formula  space group  system  method  remark  result
B1 NaF  -  uniaxially strained by +2% along [110], zero transverse strain  MACE-MPA-0 (machine-learned potential)  -  energy relative to the unstrained structure 1.251 meV atom⁻¹; uniaxial tensile stress (negative in compression) 1.494 GPa
hexagonal TaTiN₂  P6̄  -1.5% (0001) biaxial strain  MACE-MPA-0 (machine-learned potential)  -  energy relative to the unstrained structure 8.546 meV atom⁻¹; mean in-plane stress (negative in compression) -8.686 GPa
rhombohedral GdAgS₂  R3m  -3.6% (0001) biaxial strain  MACE-MPA-0 (machine-learned potential)  -  energy relative to the unstrained structure 20.02 meV atom⁻¹; mean in-plane stress (negative in compression) -3.506 GPa
tetragonal Na₃Ag₃O₂I₂  P4̄m2  +1% (001) biaxial strain  MACE-MPA-0 (machine-learned potential)  -  energy relative to the unstrained structure 0.792 meV atom⁻¹; mean in-plane stress (negative in compression) 0.606 GPa
A-type La₂O₃  -  -3% (0001) biaxial strain  PET-MAD-S 1.6+D3(BJ) (machine-learned potential)  -  energy relative to the unstrained structure 23.20 meV atom⁻¹; mean in-plane stress (negative in compression) -8.062 GPa
trigonal ordered WS₁.₅Se₀.₅  P3̄m1  +2.4% (0001) biaxial strain  GFN1-xTB (tight binding)  -  energy relative to the unstrained structure 13.77 meV atom⁻¹; mean in-plane stress (negative in compression) 5.047 GPa
orthorhombic In₂PBr  Pmn2₁  under uniaxial strain of +1.5% in the [100] direction  PBE+D3(BJ)  -  energy relative to the unstrained structure 1.066 meV atom⁻¹; uniaxial tensile stress (negative in compression) 0.763 GPa
orthorhombic MnFeNiO₄  Imma  uniaxially strained by +1.6% along [100], zero transverse strain  DFT-PBEsol  doubtful  energy relative to the unstrained structure 1.761 meV atom⁻¹